First-principles data

PBEsol predicts that a (10-10)-oriented intermetallic Ca2Ag6Zn surface [P-3m1, no. 164] (10.1 Å thick film) has a γ_surf of 0.88 J/m².
r²SCAN+D3(BJ) gives a 2D form of ordered Hf0.5Zr0.25Ti0.25S2 [Pm, no. 6] (2 ML) an E_vac − E_CBM of 5.62 eV.